Computed values

YCuZnGa2 in I4mm
functional: PBEsol
density of states within about 0.2 eV of the Fermi energy: 0.392 states/eV per atom

monoclinic Al₂B₄PAs₅ in Cm
functional: SevenNet-l3i5 (machine-learned potential)
lowest optical phonon frequency at Γ (imaginary shown as negative): 67.05 cm^-1

trigonal ordered Hf₀.₅Ti₁.₅Pb in P3̄m1, at the lattice parameters of HfTi₃Sn₂
functional: r2SCAN
remark: doubtful: the average over energy may be far from the value at the Fermi level itself, and can even change the other way
density of states within about 0.4 eV of the Fermi energy: 0.803 states/eV per atom

Ta4SnC2Se in P-6m2
functional: SevenNet-0 (machine-learned potential)
lowest optical phonon frequency at Γ (imaginary shown as negative): 35.00 cm^-1